Calculated properties

crystal	symmetry	functional	result
La2MgPd4P3	P-4m2	r2SCAN	number of electrons in occupied 5d states per La atom 2.2; band center ε_5d − EF of occupied La states -2.75 eV; number of electrons in occupied 4f states per La atom 0.2; band center ε_4f − EF of occupied La states -2.18 eV; number of electrons in occupied 4d states per Pd atom 9.3; band center ε_4d − EF of occupied Pd states -3.57 eV
Ta7W	R-3m	r2SCAN	number of electrons in occupied 5d states per Ta atom 4.0; band center ε_5d − EF of occupied Ta states -1.78 eV; number of electrons in occupied 5d states per W atom 5.0; band center ε_5d − EF of occupied W states -2.03 eV
La3NTe3	P21/c	r2SCAN+rVV10	number of electrons in occupied 5s states per Te atom 1.7; band center ε_5s − E_VBM of occupied Te states -10.10 eV; number of electrons in occupied 5p states per Te atom 4.6; band center ε_5p − E_VBM of occupied Te states -1.70 eV
NiIrCuGa	Pmmm	r2SCAN	number of electrons in occupied 3d states per Ni atom 8.9; band center ε_3d − EF of occupied Ni states -1.45 eV; number of electrons in occupied 5d states per Ir atom 8.2; band center ε_5d − EF of occupied Ir states -2.88 eV; number of electrons in occupied 3d states per Cu atom 9.7; band center ε_3d − EF of occupied Cu states -3.02 eV
Ta4ZnSi	I422	r2SCAN	number of electrons in occupied 5d states per Ta atom 4.1; band center ε_5d − EF of occupied Ta states -2.26 eV; number of electrons in occupied 3d states per Zn atom 9.9; band center ε_3d − EF of occupied Zn states -7.83 eV; number of electrons in occupied 3p states per Si atom 3.1; band center ε_3p − EF of occupied Si states -4.16 eV
PbReO4F	C2/m	r2SCAN+rVV10	number of electrons in occupied 2p states per O atom 4.7; band center ε_2p − E_VBM of occupied O states -2.79 eV; number of electrons in occupied 2p states per F atom 5.6; band center ε_2p − E_VBM of occupied F states -2.15 eV
BaPdAlSi2	I-4m2	r2SCAN	number of electrons in occupied 3p states per Si atom 3.2; band center ε_3p − EF of occupied Si states -3.04 eV
Na2Sm2Ti3O10	I4/mmm	r2SCAN	number of electrons in occupied 5d states per Sm atom 1.1; band center ε_5d − E_VBM of occupied Sm states -2.97 eV; number of electrons in occupied 3d states per Ti atom 2.0; band center ε_3d − E_VBM of occupied Ti states -3.31 eV; number of electrons in occupied 2p states per O atom 4.9; band center ε_2p − E_VBM of occupied O states -2.31 eV
C7H5Cl5OTi	P-1	r2SCAN+rVV10	number of electrons in occupied 2p states per O atom 4.6; band center ε_2p − E_VBM of occupied O states -4.57 eV; number of electrons in occupied 3p states per Cl atom 5.3; band center ε_3p − E_VBM of occupied Cl states -1.99 eV
Ag2PbF6	P-1	r2SCAN+rVV10	number of electrons in occupied 4d states per Ag atom 9.3; band center ε_4d − E_VBM of occupied Ag states -2.51 eV; number of electrons in occupied 6s states per Pb atom 1.9; band center ε_6s − E_VBM of occupied Pb states -4.85 eV; number of electrons in occupied 6p states per Pb atom 0.6; band center ε_6p − E_VBM of occupied Pb states -3.91 eV
NaCrSnS4	Pm	r2SCAN	number of electrons in occupied 3d states per Cr atom 4.6; band center ε_3d − E_VBM of occupied Cr states -1.77 eV; number of electrons in occupied 5s states per Sn atom 1.2; band center ε_5s − E_VBM of occupied Sn states -7.75 eV; number of electrons in occupied 5p states per Sn atom 2.0; number of electrons in occupied 3p states per S atom 4.7
Sc2AsSe	Pmmn	r2SCAN	number of electrons in occupied 3d states per Sc atom 1.9; band center ε_3d − EF of occupied Sc states -3.31 eV; number of electrons in occupied 4s states per As atom 1.6; band center ε_4s − EF of occupied As states -11.67 eV; number of electrons in occupied 4p states per As atom 4.1; band center ε_4p − EF of occupied As states -3.51 eV